First-principles data

According to r2SCAN+rVV10, monoclinic P21/c Hf0.5Zr0.5O2 with 18.8% cation-site Bi doping and 4.69% of O sites vacant for charge compensation (stress-free, one quasi-random Hf13Zr13Bi6O61 cell) (remark: not checked against measurements) has an energy referenced to the polar Pca21 structure of 23.6 meV per formula unit.
At the harmonic transition-state theory on rev-vdW-DF2 level, the decomposition of adsorbed MoCl to Mo and Cl adatoms on Si-terminated tetragonal-phase MoSi2(112) already carrying 12.1 O adatoms per square nanometer (1.24 nm² cell) (remark: this method missed its lab check on clean surfaces' barriers; the surface itself rearranges; the layer rearranges into a higher form than its reference, and a lower one may exist; an adsorbed atom has sunk below the surface; the layer has a lower arrangement that the search missed; the saddle has no imaginary mode on a rigid slab; may include a further rebuilding of the surface) shows a lg(k_fwd/s⁻¹) at 200 °C of 11.3, a lg(k_fwd/s⁻¹) at 300 °C of 11.6, a lg(k_fwd/s⁻¹) at 400 °C of 11.7 and a log₁₀(k_−1/s⁻¹), reverse step, per site with θ = 1 for each reacting adsorbate, T = 300 °C of 5.0.
According to r2SCAN on HSE06 geometries, interstitial N in 4H-SiC [P63mc] (4H polytype, charge +2, spin 1/2, about Cs symmetry) has a combined contribution of all carbon atoms to the net spin magnetisation of 0.39 electrons, a combined contribution of all nitrogen atoms to the net spin magnetisation of 0.45 electrons and a combined contribution of all silicon atoms to the net spin magnetisation of 0.17 electrons.
At the ωB97M-V//ωB97X-D3(BJ) level, the gas-phase dissociation Co(allyl)(CO) → Co(allyl) + CO (remark: not checked against measurements) shows a bond strength (BDE, 0 K) of 1.68 eV.
According to r2SCAN-D4//ωB97X-D3(BJ), NH2⁻ formation from gaseous SnCl2(NH2)2 by electron-induced ion-pair dissociation, leaving SnCl2(NH2)⁺ (remark: not checked against measurements) has a reaction threshold energy from thermochemistry at 0 K of 10.37 eV.
At the r2SCAN+rVV10 level, HfCl4 adsorbed on a full inhibitor layer of trimethoxy(propyl)silane (bound by Si(nPr)(OMe)3 + H* → SiC5H13O2* + CH4O; 2.3 per nm²), less one molecule per cell, on hydroxylated m-ZrO2(-111) with 4.5 bridging OH/nm² (1.33 nm² cell) shows a shortest distance from the molecule's Cl to the surface's Zr of 2.65 Å, a shortest distance from the molecule's Hf to the surface's O of 2.08 Å, a vertical position of the precursor's Hf atom relative to the topmost non-hydrogen atom of the unperturbed layer, positive above of -3.2 Å and a Q_Bader(adsorbate) of -0.12 e.
At the PBE0-D3(BJ)/SMD//B3LYP-D4 level, aqueous-phase acidic hydrolysis of the silicon–nitrogen bond by H3O⁺ in silicon nitride modeled as the Si(OH)3-NH2 cluster (3 further explicit waters, etchant at 1 mol/L, associative path) (remark: this method missed its lab check) shows a Gibbs free energy of the reactant complex relative to the separated reactants at 25 °C of -14.4 kJ/mol, a ΔG of TS1 for Si-O bond formation at 25 °C with respect to the separate reactants of 1.8 kJ/mol, a G(first intermediate, adduct) − G(separated reactants) at 25 °C of -9.9 kJ/mol, a ΔG(IM2) relative to isolated reactants (adduct, T = 25 °C) of 0.0 kJ/mol, a G_rel of the 3rd TS (Si-N bond-breaking step, T = 25 °C, zero at isolated reactants) of 14.7 kJ/mol and a ΔG of the product complex vs. separated reactants (25 °C) of -72.9 kJ/mol.
At the r2SCAN+rVV10 level, the reaction [C2H3O2]H* + Ru(EtCp)2 → [C2H3O2]Ru(EtCp)* + EtCpH (Ru(EtCp)2 = bis(ethylcyclopentadienyl)ruthenium) at a full inhibitor layer of acetic acid (bound by AcOH + OH* → C2H3O2* + H2O; 3.9 per nm²) on amorphous Ta2O5 film surface with an areal OH density of 4.7/nm² (1.27 nm² cell) (remark: not checked against measurements; one patch of a glass that a learned potential made; the reference layer relaxed to a lower form; the slab has a lower form) shows an energy of the transition state with respect to the separated reactants of 0.76 eV, a reaction barrier from the adsorbed state of 1.60 eV, a reaction energy with the products still adsorbed, referenced to the separated reactants of 0.19 eV and an energy of the separated products relative to the separated reactants of 0.99 eV.
According to r2SCAN+rVV10, monoclinic P21/c HfO2 with 3.12% cation-site Sr doping and 1.56% of O sites vacant for charge compensation (clamped to the polar phase's (111) plane at +3% biaxial strain, in its own lowest orientation, one quasi-random Hf31SrO63 cell) (remark: not checked against measurements) has a ΔE vs. polar Pca21 film of -43.4 meV per formula unit.
At the r2SCAN with semicore states level, a Zn atom (bonded to 4 O at 1.93 to 2.11 Å) in amorphous In-Ga-Zn oxide (In:Ga:Zn = 4:2:3) (defect-free, quenched sample 4) (remark: such values missed their lab check; a learned potential made the glass) shows a ⁶⁷Zn quadrupole coupling constant (C_Q) of 16.0 MHz.
According to ωB97X-D3(BJ), gaseous YI (name: yttrium monoiodide) has a r(Y-I) of 2.703 Å.
At the transition-state theory on optB88-vdW//r2SCAN+rVV10 level, the reaction WF6 → WF5* + F* on bare Ru(0001) slab (1.01 nm² cell, gas at 10 Pa) (remark: r2SCAN+rVV10 missed its lab check on sticking probabilities; a higher saddle may lie on the way) shows an Arrhenius activation energy for reaction from the adsorbed state (250 °C) of 0.08 eV, a base-10 logarithm of the unimolecular rate constant from the adsorbed state in s⁻¹ at 250 °C of 12.1, a log10 of the reverse rate constant in s⁻¹ at 250 °C of 9.1 and a log10 of the gross forward rate per site in s⁻¹ at 250 °C, not corrected for the reverse reaction of 4.1.
At the DFT (r2SCAN) level, nickel substituted for silicon at the (111) twin boundary in MnP-structured NiSi (one antisite atom per 1.14 nm²) (remark: not checked against measurements; the antisite atom relaxes over 1 Å off that site) shows an energy change on moving the solute from a substitutional site in bulk NiSi to the most stable segregation site of -0.94 eV.
According to scalar-relativistic Hartree-Fock, the C–Kr pair (neutral atoms, isolated) (lowest electronic state found, relative to the separate atoms) (remark: not checked against measurements) has an energy relative to the separated atoms at R = 0.4 Å of 914.0 eV, an energy relative to the separated atoms at R = 0.45 Å of 662.3 eV, an energy relative to the separated atoms at R = 0.5 Å of 492.3 eV, an energy relative to the separated atoms at R = 0.6 Å of 291.7 eV, an energy relative to the separated atoms at R = 0.7 Å of 183.9 eV and an energy relative to the separated atoms at R = 0.8 Å of 117.5 eV.
At the CCSD(T)//ωB97X-D3(BJ) level, the gas-phase dissociative ionization e⁻ + OiPr → MeCHO⁺ + CH3 + 2 e⁻ (parent molecule: isopropoxyl radical) (remark: not checked against measurements) shows a reaction threshold energy from thermochemistry at 0 K of 10.40 eV.
According to DFT (r2SCAN), substitutional Al on the Si site complexed with substitutional C on the O site in α-quartz silica [P3221, No. 154] (charge +3, C1 symmetry) (remark: the structure may be metastable in r2SCAN) has a C–O bond length at the defect of 1.116 Å and a total spin magnetic moment of 0 μB.